DFT results

Compound & Space group & System & Method & Remark & Result \\
\hline
CuPt-ordered Al0.5Ga0.5As(11-20) & - & 8.0 Å thick & RPBE+D3 & doubtful: it includes the strain energy of another functional's geometry & surface energy per unit area 0.84 J/m² \\
protactinium tetrabromide (PaBr4) & I41/amd & neutral native Pa interstitial, 30-atom supercell & PBEsol & - & M_tot per cell 11 μB; maximum atom-resolved spin moment 1.429 μB \\
TlGaSe2 & I4/mcm & (100) surface, 7.8 Å film & HSE06@PBE & - & electron affinity (EA) 4.79 eV \\
Mg3H2Cl4 & I4/mmm & - & MACE-MPA-0 (machine-learned potential) & - & mean atomic volume 22.4 A^3/atom \\
Bi4PO4Cl & C2/m & - & HSE06@PBE & - & computed bandgap energy 0.98 eV \\
NaCl-type thallium(I) bromide & - & neutral H interstitial, 32-atom supercell & PBEsol & doubtful & maximum atom-resolved spin moment 0.317 μB \\
Pb5S4Se & C2/m & (010) surface, 6.4 Å film & PET-OMat-S (machine-learned potential) & - & surface energy per unit area 0.51 J/m² \\
gold monobromide (AuBr) & - & I at the Br position in a sheet, substituted fraction x = 1/18 & PBEsol+D3(BJ) & doubtful: it includes the strain energy of another functional's geometry & substitution energy -0.03 eV \\
FeB-type hafnium monosilicide(100) & - & 10.4 Å thick & rVV10 & doubtful: it includes the strain energy of another functional's geometry & surface energy per unit area 2.57 J/m² \\
TiSiGe(110) & F222 & 8.4 Å thick & optB88-vdW & - & density of states within about 0.2 eV of the Fermi energy 0.551 states/eV per atom \\
NiFeN & P4/mmm & neutral vacant Ni site, 24 atoms per supercell, pure elements as reference & MACE-MPA-0 (machine-learned potential) & - & formation energy 0.68 eV \\
MgCd3O4 & Amm2 & - & HSE06 & - & computed direct gap Eg,dir 1.710 eV \\